## hydroxylated α-cristobalite SiO2(101) (single silanols, 4.9 OH/nm²), band of the O-H stretch of OH bonded to Hf and O (one mode per cell) at the reacting site after the step O-HfCl3* + H2O2 → O-HfCl2(OOH)* + HCl (earlier: HfCl4 binds at O-H and loses Cl as HCl), computational cell 1.6 nm² in area
rev-vdW-DF2 results
remark: not checked against measurements; the product may have lower forms
infrared intensity per cell for polarization perpendicular to the surface: 45 km/mol